{"compound": "H adatom on Ir(111) with 2.5 Me-amd per nm² preadsorbed", "system": "1.61 nm² cell, Me-amd: N,N'-dimethylacetamidinate", "method": "rev-vdW-DF2", "minimum adsorbate–surface H–Ir distance [Å]": 1.60}
{"compound": "atomic H adsorbed on Al/Ir-terminated IrAl(110) precovered with 15.6 Ir per nm²", "system": "1.02 nm² cell", "method": "rev-vdW-DF2", "minimum adsorbate–surface H–Ir distance [Å]": 1.74}